DFT results

At the DFT (PBEsol) level, As3Cd2PPbSi (space group P1, triclinic) shows an arithmetic mean of the Voigt and Reuss shear moduli of 25.40 GPa, an isotropic Young's modulus in the Voigt–Reuss–Hill (VRH) scheme of 66.60 GPa, a highest Γ-point phonon frequency of the simulation cell of 428.4 cm⁻¹, a ν_VRH of 0.311, a longitudinal sound velocity vl (polycrystalline) of 4.003 km/s and a S-wave velocity of the polycrystalline material of 2.096 km/s. According to EAM (force field), CoFe3Ni2 (space group C2/m, monoclinic) has an arithmetic mean of the Voigt and Reuss shear moduli of 48.12 GPa, an isotropic Young's modulus in the Voigt–Reuss–Hill (VRH) scheme of 129.5 GPa, a highest Γ-point phonon frequency of the simulation cell of 296.9 cm⁻¹, a ν_VRH of 0.345, a longitudinal sound velocity vl (polycrystalline) of 4.932 km/s and a S-wave velocity of the polycrystalline material of 2.397 km/s. According to PET-OMAD-S+D3(BJ) (machine-learned potential), AuS8Sc5 (space group F-43m, cubic) has an arithmetic mean of the Voigt and Reuss shear moduli of 5.97 GPa, an isotropic Young's modulus in the Voigt–Reuss–Hill (VRH) scheme of 17.47 GPa, a C11 of 89.99 GPa, a C12 of 76.42 GPa, a C44 of 5.48 GPa and a ν_VRH of 0.464. At the MACE-MPA-0 (machine-learned potential) level, AuPd2SbSn (space group P3m1, trigonal) shows an arithmetic mean of the Voigt and Reuss shear moduli of 7.96 GPa, an isotropic Young's modulus in the Voigt–Reuss–Hill (VRH) scheme of 23.24 GPa, a C11 of 121.6 GPa, a C12 of 91.70 GPa, a C13 of 77.84 GPa and a C33 of 139.1 GPa.